| Crystal | Symmetry | Case | Theory | Remark | Relaxation volume in charge state 0 [Å³] | Slope of the defect formation energy versus biaxial strain in the (001) plane (tensile positive) for charge state 0 [meV/%] | Minimum ∂E_form/∂ε over orientations, uniaxial tension along [110] with lateral relaxation, charge state 0 [meV/%] | Strain derivative of the defect formation energy for uniaxial stress along [110] (tensile strain positive), charge state 0, maximum over defect orientations [meV/%] |
|---|---|---|---|---|---|---|---|---|
| zinc-blende GaP | F-43m | N on P's site next to interstitial H, in its lowest form at each charge | HSE06 | not checked against measurements | -6.6 | 41 | -29 | 69 |
| diamond-cubic germanium | - | F interstitial complexed with B on a lattice site, most stable configuration of each charge state | r2SCAN | - | -2.3 | 13 | -38 | 51 |